thermal atomic layer deposition of nickel on Ni(111) from Ni(dmap)2 and CH3CH2OH, dosed in that order, doses: 10 Pa for 2 s then 100 Pa for 10 s, with 5 s purges, dmap: 1-dimethylamino-2-propoxide by a mean-field microkinetic model on optB88-vdW//rev-vdW-DF2 (worse than guessing on published processes) (remark: this model missed its lab check; the model has no sink for the precursor's carbon, so any that stays limits growth; self-limited growth, with solid C favoured; not yet steady) → net Ni GPC at 100 °C 0.20 atoms/nm²